DFT results

compound; symmetry; theory; result
orthorhombic Tl2Cu2GeTe4; Fmm2, No. 42; r²SCAN+rVV10; "mean atoms-in-molecules (AIM) charge on Tl 0.46 e; mean atoms-in-molecules (AIM) charge on Cu 0.21 e; mean atoms-in-molecules (AIM) charge on Ge 0.42 e; mean atoms-in-molecules (AIM) charge on Te -0.44 e"
tetragonal Fe2Co5Ir; I4/mmm, No. 139; r²SCAN; "mean atoms-in-molecules (AIM) charge on Fe 0.29 e; mean atoms-in-molecules (AIM) charge on Co 0.06 e; mean atoms-in-molecules (AIM) charge on Ir -0.90 e"